DFT results

[PBEsol] AlKRbF₅ (Pmmm), neutral V_Al, 32-atom supercell, referenced to the pure elements: ΔEf = 16.95 eV
[PBEsol] CaMg6Y2 (P-31m), neutral Ca vacancy, 54-atom cell, from the pure elements: ΔEf = 1.06 eV
[PBEsol] SnPb₄Se₄Te (Cm), neutral Se_Pb (site 3 of 4), 30-atom supercell, referenced to the pure elements (remark: doubtful): ΔEf = 2.35 eV
[SOGGA] PdPt₁₄Ru (P4/mmm), neutral V_Pt (site 5 of 5), 32-atom supercell, referenced to the pure elements (remark: doubtful: it includes the strain energy of another functional's geometry): ΔEf = 1.67 eV